{"formula": "KBiZr2O6", "sg": "Pmm2", "case": "+3.6% uniaxial strain along [010]", "xc": "GLLB-SC", "theoretical minimum direct band gap [eV]": 5.812}
{"formula": "Tl2S (thallous sulfide)", "sg": "P63/mmc", "expt.": "Tl2S (R-3): band gap = 1.0 eV (approximate)", "xc": "PBE+D3", "theoretical minimum direct band gap [eV]": 0.267}
{"formula": "Tl2Se (thallous selenide)", "sg": "P63/mmc", "case": "at 0.5 gigapascals", "xc": "GLLB-SC", "theoretical minimum direct band gap [eV]": 0.837}
{"formula": "orthorhombic silicon diselenide", "case": "biaxially strained by -0.5% in the (100) plane", "xc": "rev-vdW-DF2", "theoretical minimum direct band gap [eV]": 1.624}
{"formula": "Mo2S3Se", "sg": "P3m1", "case": "-1% axial strain in the [0001] direction", "xc": "GW (G0W0@PBE)", "remark": "doubtful", "theoretical minimum direct band gap [eV]": 1.813}
{"formula": "MgCdSSe", "sg": "Pmm2", "xc": "GGA-PBE", "theoretical minimum direct band gap [eV]": 1.679}
{"formula": "Mg3WO6", "sg": "R-3", "xc": "rSCAN", "theoretical minimum direct band gap [eV]": 3.780}
{"formula": "Ca2TiSnO6", "sg": "P4/mmm", "case": "on the lattice of Sr2TiSnO6", "xc": "GGA-PBEsol", "theoretical minimum direct band gap [eV]": 2.340}
{"formula": "SnGeSi2O8", "sg": "P2/m", "xc": "HSE06@PBE", "theoretical minimum direct band gap [eV]": 4.020}
{"formula": "Ga4N3Cl3", "case": "2D sheet, uniaxial Δa/a_0 = +2%, with a the shortest lattice vector", "xc": "HSE06@PBE", "theoretical minimum direct band gap [eV]": 3.791}
{"formula": "Ge3Si7", "sg": "Imm2", "case": "+1.5% biaxial strain in the (001) plane", "xc": "HSE06@PBE", "theoretical minimum direct band gap [eV]": 1.301}
{"formula": "CuScF4", "sg": "R-3m", "xc": "GGA-PBE", "theoretical minimum direct band gap [eV]": 0.764}
{"formula": "SrPbZrTiO6", "sg": "Pmm2", "xc": "HSE03", "theoretical minimum direct band gap [eV]": 4.181}
{"formula": "W2MoS5Se", "case": "2D sheet", "xc": "HSE06@PBE", "theoretical minimum direct band gap [eV]": 2.204}
{"formula": "GeC2O6", "sg": "C222", "xc": "GGA-PBE", "theoretical minimum direct band gap [eV]": 3.990}
{"formula": "GeSiO4", "sg": "I-4", "case": "biaxially strained by +1.2% in the (110) plane", "xc": "PBE0@PBE", "theoretical minimum direct band gap [eV]": 7.557}